Ru₃CuAl₄ (Pmmm), neutral copper vacancy (VCu), 32-atom simulation cell; HSE06; density of states N(E) averaged over approximately E_F ± 0.4 eV: 0.212 states/eV per atom
SnPb2CdS4 (P4/mmm); LAK; density of states N(E) averaged over approximately E_F ± 0.4 eV: 0.083 states/eV per atom